r²SCAN+D3(BJ) run on monoclinic MgSnO₂ in No. 6, neutral magnesium-on-tin antisite defect (site 1 of 3), 24 atoms/cell finished: calculated largest spacing between adjacent energy levels near the Fermi level = 1.675 eV, calculated ε(lowest unoccupied) − ε(highest occupied) = 1.675 eV
PBE+D3 run on trigonal Al₂NP in No. 156, carbon-for-nitrogen substitution, 1/9 substitution (remark: doubtful: it includes the strain energy of another functional's geometry) finished: substitution energy E_sub = 2.09 eV
r2SCAN meta-GGA run on zinc-blende germanium carbide finished: arithmetic mean of the Voigt and Reuss shear moduli = 162.0 GPa, modulus of elasticity (Hill average) = 378.3 GPa, mixing energy relative to Ge and C in the Fd3̄m structure = 312.1 meV/atom, νH = 0.167, polycrystalline longitudinal elastic wave velocity vl = 8.292 km/s, aggregate shear-wave velocity VS = 5.241 km/s
AM05 run on monoclinic InSn in No. 12 finished: DOS near EF (about ±0.2 eV) = 0.455 states/eV per atom, mean carrier speed at the Fermi energy = 10.22 10⁵ m/s